Simulation summary

NbIrCo4 (F-43m), Mn substituting for Co (MnCo), 1 in 16 by r²SCAN -> N(E) within ~0.4 eV of EF 0.885 states/eV per atom, spin polarization ratio near the Fermi energy -50.69 %, total spin moment ms of the cell 29.64 μ_B, maximum local spin moment 3.097 μ_B
Cu2MoSe4 (P-42m) by optPBE-vdW -> electron effective mass 1.00 m0
FeNi3B2 (Fmm2) by DFT-LDA -> N(E) within ~0.4 eV of EF 0.815 states/eV per atom, spin polarization ratio near the Fermi energy -22.86 %, maximum local spin moment 1.582 μ_B
Pb2Sn2S3Se(110) surface (P4mm), 14.7 Å film by HSE -> ionisation energy 4.20 eV